At the harmonic transition-state theory on rev-vdW-DF2 level, the reaction Ir(CH2CHCH2)2* + O* → Ir(CH2CHCH2)(CH2CHCH)* + OH* on Ir(111) (remark: this method missed its lab check on barriers) shows a log10 of the forward rate constant in s⁻¹ (200 °C, per site at unit coverages) of 2.2, a log10 of the forward rate constant in s⁻¹ (300 °C, per site at unit coverages) of 4.0, a log10 of the forward rate constant in s⁻¹ (400 °C, per site at unit coverages) of 5.3 and a log10 of the backward rate constant in s⁻¹ (300 °C, per site at unit coverages) of 3.2. At the harmonic transition-state theory on RPBE//rev-vdW-DF2 level, the reaction MoCp(CO)2(NO)* → MoCp(CO)(NO)* + CO* on Mo(110) precovered with 4.6 NH per nm² (1.75 nm² cell) (remark: an adsorbed state may be short-lived; may be too fast, as any rise to the separated fragments isn't counted) shows a log10 of the forward rate constant in s⁻¹ (200 °C) of 8.4, a log10 of the forward rate constant in s⁻¹ (300 °C) of 9.2 and a log10 of the forward rate constant in s⁻¹ (400 °C) of 9.8.